Calculated properties

HSE06 hybrid DFT run on HgZn4S3Te2(010) slab (Cm), 8.1 Å film finished: surface energy = 0.24 J/m2